Simulation summary

PBEsol gives cubic ScHfFe$_4$ (F-43m, #216) (-1.5% equibiaxial strain in (110)) a crystal density of 9.371 g/cm³, a ⟨d$_{NN}$⟩ of 2.528 Å, a shortest center-to-vertex distance in the Sc coordination polyhedron of 2.794 Å, a d$_{max}$ from Sc to its first coordination shell of 2.972 Å and a (110) out-of-plane strain of 1.260 %.
PBE predicts that orthorhombic YScInN$_3$ (Pmmm, #47) has a crystal density of 6.107 g/cm³, a ⟨d$_{NN}$⟩ of 2.329 Å, a cell length a of 3.350 Å, a b-axis lattice constant of 4.741 Å, a cell length c of 9.953 Å and a mean bond length between the In site and its 6 nearest neighbours of 2.390 Å.
PBE predicts that monoclinic VHfNbO$_6$ (Cm, #8) has a crystal density of 6.167 g/cm³, a ⟨d$_{NN}$⟩ of 1.987 Å, a cell length a of 14.64 Å, a b-axis lattice constant of 3.142 Å, a cell length c of 4.900 Å and an interaxial angle β in the conventional cell of 90.79 °.
PBEsol predicts that CuAl2-type CrSb$_2$ (↑↓↑↓ spin stacking of (110) planes) has a crystal density of 8.470 g/cm³ and a ⟨d$_{NN}$⟩ of 2.790 Å. When CrSb2 (loellingite, Pnnm) is measured, the density is 7.24 g/cm³.
PBEsol gives orthorhombic Mn$_3$AuZn$_4$ (Cmmm, #65) a crystal density of 9.603 g/cm³, a ⟨d$_{NN}$⟩ of 2.610 Å, a cell length a of 7.290 Å, a b-axis lattice constant of 7.800 Å, a cell length c of 3.791 Å and a mean bond length between the Au site and its 12 nearest neighbours of 2.699 Å.
PBEsol predicts that cubic ZrAu (Pm-3m, #221) (remark: doubtful) has a crystal density of 12.34 g/cm³.
PBEsol gives Cr3TiSi4 (R3) a crystal density of 5.243 g/cm³, a ⟨d$_{NN}$⟩ of 2.338 Å, a cell length a of 6.513 Å, a cell length c of 8.178 Å and a mean bond length between the Ti site and its 13 nearest neighbours of 2.663 Å.
PBEsol predicts that tetragonal K$_4$SrSe$_2$I$_2$ (P4/mmm, #123) has a crystal density of 2.671 g/cm³, a ⟨d$_{NN}$⟩ of 3.183 Å, a cell length a of 5.879 Å, a cell length c of 11.79 Å and a mean bond length between the K site and its 2 nearest neighbours of 3.058 Å.
PBEsol gives tetragonal Cs$_2$SnGeBr$_6$ (P4/m, #83) a crystal density of 4.374 g/cm³, a ⟨d$_{NN}$⟩ of 2.977 Å, a cell length a of 7.910 Å, a cell length c of 5.683 Å and a mean bond length between the Br site and its 2 nearest neighbours of 2.823 Å.
PBEsol predicts that tetragonal LaPd$_2$Ge$_2$ (I4/mmm, #139) has a crystal density of 8.710 g/cm³, a ⟨d$_{NN}$⟩ of 2.666 Å, a cell length a of 4.335 Å, a cell length c of 10.08 Å and a mean bond length between the La site and its 16 nearest neighbours of 3.317 Å. In the lab, it shows a = 4.338, c = 10.063 Å (CeAl2Ga2 type).
PBE predicts that hexagonal Ni$_2$SeS (P-6m2, #187) has a crystal density of 6.554 g/cm³, a ⟨d$_{NN}$⟩ of 2.429 Å, a cell length a of 3.569 Å, a cell length c of 5.247 Å and a mean bond length between the Ni site and its 7 nearest neighbours of 2.454 Å.
PBE gives zinc-blende AlAs (F-43m) (-1% biaxial strain in the (001) plane) a crystal density of 3.632 g/cm³, a ⟨d$_{NN}$⟩ of 2.473 Å, a shortest center-to-vertex distance in the Al coordination polyhedron of 2.473 Å, a d$_{max}$ from Al to its first coordination shell of 2.473 Å and a (001) out-of-plane strain of 0.935 %. In the lab, unstrained AlAs (zincblende, F-43m) shows a density of 3.76 g/cm³.